Simulation summary

r2SCAN+rVV10 predicts that tetragonal (P42/nmc) ZrO2 with Sc on 6.25% of the cation sites and compensating vacancies on 1.56% of the O sites (clamped to the polar phase's (111) plane at -2% biaxial strain, in its own lowest orientation, one quasi-random Zr30Sc2O63 cell) has a CN_eff(Sc) of 6.3, a d_mean(Sc), bond length of 2.144 Å, a CN_eff(Zr) of 6.7, a d_mean(Zr), bond length of 2.150 Å, a CN_eff(O) of 3.4 and a d_mean(O), bond length of 2.149 Å.
hybrid DFT (HSE06) gives wurtzite Al0.75Sc0.25N with Ca on 6.25% of the cation sites and compensating vacancies on 2.08% of the N sites (stress-free, one quasi-random Al33Sc12Ca3N47 cell) a c-axis longitudinal acoustic velocity with piezoelectric stiffening of 8.76 km s⁻¹.
hybrid DFT (HSE06) gives interstitial O₂ in amorphous In-Ga-O (In:Ga = 1:2) (remark: a learned potential made the glass; not checked against measurements, and a related check on crystals missed) a standard deviation over sites beside voids of the effective correlation energy U of 0.33 eV.
ωB97M-V//ωB97X-D3(BJ) gives the gas-phase dissociative electron attachment e⁻ + SiMe(NCO) → SiMe⁻ + NCO (remark: not checked against measurements) a thermochemical threshold at 0 K of 4.16 eV.
HSE06 on r2SCAN geometries gives a Ga atom (bonded to 4 O and 1 H; to 4 O without the defect; 2.04 Å from the defect) at interstitial H (charge -1; as H on metal; nearest metals Ga at 1.5 Å, Ga at 2.0 Å, Ga at 3.2 Å, Zn at 3.3 Å and Ga at 3.6 Å) in amorphous GaZnO_x (Ga/Zn = 5/1) (remark: such values missed their lab check; a learned potential made the glass; usually not the lowest form at this charge; includes a lasting rearrangement of the glass) a nuclear quadrupole coupling constant C_Q of ⁷¹Ga of -20.4 MHz.
r2SCAN on HSE06 geometries gives a Ge vacancy defect in zinc-blende Si₀.₅Ge₀.₅ (an ordered alloy, charge -2, spin 1, about D2d symmetry, nucleus: Si with 3 Ge at 2.43 to 2.50 Å, with the most spin, mean of 4 alike) (remark: a lower, rearranged state exists; the state is in doubt) a net unpaired spin inside the atomic Voronoi polyhedron of 0.224 electrons.
ωB97M-V//ωB97X-D3(BJ) gives the gas-phase dissociative electron attachment e⁻ + RuI2 → RuI + I⁻ (remark: not checked against measurements) a thermochemical threshold at 0 K of -0.46 eV.
DFT (LDA) predicts that polar orthorhombic (Pca21) ZrO2 with Ti on 6.25% of the cation sites (clamped to the polar phase's (111) plane at -1% biaxial strain, in its own lowest orientation, one quasi-random Zr30Ti2O64 cell) (remark: not checked against measurements) has an energy relative to the polar orthorhombic Pca2_1 film of 0.0 meV per formula unit.
DFT (PBEsol) predicts that Hf₀.₅Zr₀.₅O₂:Ga (Pca2₁, 6.25% cation-site substitution, 1.56% of O sites vacant for charge balance) ((001) film at 0% biaxial strain, one quasi-random Hf15Zr15Ga2O63 cell) (remark: not checked against measurements) has an a of 5.235 Å, a cell length b of 5.023 Å and a lattice constant c of 5.054 Å.
RPBE predicts that the Ti vacancy on Si/Ti-terminated FeB-type TiSi(010) (ideal cut) (remark: the same calculation in r2SCAN missed its lab check on pure metals' adatoms; uses lower magnetic states in which it wasn't relaxed; this ideal face wouldn't be stable in equilibrium) has a hopping barrier along [001] of 1.63 eV, an E_f + Em, diffusion ∥ [001], stoichiometric, 300 °C of 2.06 eV, a migration barrier perpendicular to [001] of 1.59 eV and a sum of formation and migration energies for diffusion across [001], stoichiometric composition at 300 °C of 2.02 eV.
PBEsol ΔSCF on r2SCAN+rVV10 geometries gives a C atom (in C6H18N3Ti; bonded to 3 H and N; C-N 1.44 Å) of the adsorbed product of the step Ti(NMe2)4 → Ti(NMe2)3* + NMe2* on clean Mo(110) (coverage 0.89 per nm²) (remark: its lab check passed, but had no case like this; the product may have lower forms; the hole is probably overscreened in this small cell) a C 1s binding energy (referenced to the Fermi level, calibrated to one measured line) of 285.58 eV.
ωB97M-V//ωB97X-D3(BJ) predicts that the electron-induced loss of a singly charged fluorine cation from gas-phase IrH₂F leaving neutral IrH₂ and 2 free electrons (remark: not checked against measurements) has a thermochemical threshold at 0 K of 21.49 eV.
scalar-relativistic r2SCAN predicts that an isolated neutral K–Zr atom pair (lowest electronic state found) has an energy of the HOMO with the atoms 2 Å apart of -3.01 eV, an energy of the HOMO with the atoms 2.2 Å apart of -3.00 eV, an energy of the HOMO with the atoms 2.4 Å apart of -2.98 eV, an energy of the HOMO with the atoms 2.6 Å apart of -2.96 eV and an energy of the HOMO with the atoms 2.8 Å apart of -2.87 eV.
r2SCAN+rVV10 predicts that a top Ga atom (originally bonded to 3 F and 2 O) carrying 1 DME (DME = 1,2-dimethoxyethane) on fluorinated beta-Ga₂O₃(010), 11.6 F/nm² (1.37 nm² cell) (remark: the surface is metastable, as it has a lower form) has a Bader charge q of the gallium atom of 2.12 e, a combined Bader charge of the ligands of 0.19 e, an outward shift of the Ga atom of 0.14 Å, a minimum Ga-surface bond length of 1.88 Å and a no. of Ga-surface bonds left of 5.
HSE06 (partly with r2SCAN force constants) + T-matrix and Boltzmann transport predicts that Co on the Ga site in GaN (charge -1, 3 unpaired electrons, no free-carrier scattering, 1e20 defects/cm³, averaged over directions) (remark: the same calculation in r2SCAN missed its lab check on dopants that give free carriers; the defect's scattering is probably a little low; leaves out scattering by the defect's spin or reorientation) has a lattice thermal conductivity κL at 300 K for a boundary mean free path of 20 nm of 19.8 W/m·K, a lattice thermal conductivity κL at 300 K for a boundary mean free path of 100 nm of 52.4 W/m·K and a lattice thermal conductivity κL at 300 K for a boundary mean free path of 1000 nm of 116 W/m·K.
LAK ΔSCF on r2SCAN geometries predicts that an In atom (with a share of the trapped electrons; neighbours O at 2.15, 2.21, 2.24, 2.27 and 2.42 Å; nearest metal In at 3.20 Å; 1.81 Å from the defect) at an O vacancy (charge 0; the missing O was bonded to 3 In; nearest metals In at 1.8 Å, In at 1.8 Å, In at 3.0 Å, In at 3.2 Å and In at 3.5 Å) in a-In–Ga–Zn–O with cation ratio In:Ga:Zn = 10:1:1 (remark: not checked against measurements; a learned potential made the glass) has an In 3d BE shift vs. mean In BE of the defect-free film of -0.27 eV.
DFT (r2SCAN) predicts that an In atom (bonded to 5 O at 2.09 to 2.36 Å) in amorphous In-Ga-Zn oxide (In:Ga:Zn = 5:1:6) (defect-free, quenched sample 3) (remark: such values missed their lab check, which had only other elements; a learned potential made the glass) has a ¹¹⁵In quadrupole coupling C_Q (eQV_zz/h) of 216 MHz and an electric field gradient asymmetry parameter of 0.33.
DFT (r2SCAN) gives an In atom (with a share of the trapped electrons; neighbours O at 2.21, 2.24 and 2.26 Å; nearest metal Zn at 2.76 Å; 3.15 Å from the defect) at interstitial H (charge -1; as a hydroxyl; nearest metals In at 2.6 Å, Zn at 2.7 Å, In at 2.7 Å, Ga at 3.0 Å and Ga at 3.1 Å) in amorphous InGaZnO₄ with a low mass density of 4.75 g cm⁻³ (remark: not checked against measurements; a learned potential made the glass; metals trap two of the electrons, and in HSE06 such forms are almost never as stable as charge +1; without the cell's charged background, about 0.2 eV higher per unit of positive charge; with the core hole its sign may differ) an In 1s XPS binding energy shift (initial-state approximation) referenced to the mean of all In sites in the defect-free film of 0.40 eV and a ΔEB(In 1s, initial state) with respect to the same site in the defect-free cell of 0.36 eV.
r2SCAN+rVV10 on rescaled r2SCAN geometries gives interstitial O in cubic Ag (Fm3̄m) (most stable site, O next to 6 Ag, O taken from O2 gas) (remark: the same calculation in r2SCAN missed its lab check on heats of solution) an E_sol (no ZPE) of 0.01 eV and an energy of solution corrected for zero-point vibrations using r2SCAN frequencies of 0.02 eV.
optB88-vdW//rev-vdW-DF2 gives the adsorbate cyclo[CH(CH₂CH₃)CH₂CH₂CH₂CH₂] on a CoAl(110) slab with Al and Co both in the terminating layer (remark: the same calculation in rev-vdW-DF2 missed its lab check on binding energies) a harmonic ΔG_ads at 200 °C, 10 Pa of 0.44 eV, a harmonic ΔG_ads at 300 °C, 10 Pa of 0.71 eV and a harmonic ΔG_ads at 400 °C, 10 Pa of 0.97 eV.
r2SCAN-D4//PBE0-D3(BJ) gives the gas-phase reaction GaH2(NHMe) → GaH3 + HN=CH2 (remark: not checked against measurements) a ΔrH(298 K) of 168.2 kJ/mol.
transition-state theory with Eckart tunneling on PBE0-D3(BJ)//ωB97X-D3(BJ) gives the gas-phase reaction WCl5 + Si(OH)2(OSiH3)2 → W(OSi(OH)(OSiH3)2)Cl4 + HCl (second reactant: a molecular model of a geminal silanol; surface modeled: silica) (remark: not checked against measurements; overstated, as the saddle lies below the reactants; strong spin-orbit coupling is left out) a log10 of the bimolecular rate constant in cm³/(molecule·s) at 100 °C (high-pressure limit) of -14.1, a log10 of the bimolecular rate constant in cm³/(molecule·s) at 200 °C (high-pressure limit) of -14.6, a log10 of the bimolecular rate constant in cm³/(molecule·s) at 300 °C (high-pressure limit) of -14.9 and a log10 of the bimolecular rate constant in cm³/(molecule·s) at 400 °C (high-pressure limit) of -15.1.
scalar-relativistic r2SCAN predicts that an isolated pair of neutral Mn and Bi atoms (lowest electronic state found, head-on collision, by centre-of-mass energy) (remark: not checked against measurements; lacks spin-orbit coupling, which matters here) has a turning-point distance for a collision energy of 1 eV of 2.042 Å, a turning-point distance for a collision energy of 3 eV of 1.919 Å, a turning-point distance for a collision energy of 10 eV of 1.705 Å, a turning-point distance for a collision energy of 30 eV of 1.456 Å, a turning-point distance for a collision energy of 100 eV of 1.166 Å and a turning-point distance for a collision energy of 300 eV of 0.904 Å.
r2SCAN+rVV10 on rev-vdW-DF2 geometries predicts that an ordered monolayer of the phosphonic acid C12H27O3P (R-PO(OH)2 → RPO3* + H2, R = dodecyl) on clean Cu(111) (5.21 molecules per nm², 2 per cell) (remark: not checked against measurements; includes a rearrangement of the surface; without spin, though the layer may be magnetic) has a monolayer formation energy per molecule from the uncoated substrate and the vapor (negative values favorable) of -1.47 eV.